DFT results

Within optB86b-vdW, LiVSe2 (R-3m) is found to have a density of states at the Fermi level of 1.471 states/eV per atom, a mean Fermi velocity of 0.866 10⁵ m/s, a spin polarisation near the Fermi level of 100 % and a largest spin moment on one atom of 1.910 μB.